{"compound": "the gas-phase oxidative addition Ru(acac)2(CO) + CH3CH2I → Ru(C2H5)(acac)2I(CO)", "system": "acac: acetylacetonate", "method": "ωB97X-D3(BJ)", "remark": "the path may end in a higher isomer of the product", "r_C–I (broken bond, product geometry) [Å]": 4.35, "Mayer bond order of the broken C-I bond in the product": 0.00, "length of the newly formed Ru–C bond in the product [Å]": 2.23, "Mayer bond order of the new Ru-C bond in the product": 0.77, "length of the newly formed Ru–I bond in the product [Å]": 2.66, "Mayer bond order of the new Ru-I bond in the product": 0.94}